DFT results

compound  symmetry  functional  Δn (n_e − n_o)
ordered InGa0.5Al0.5O3  P-6m2  PBEsol  -0.022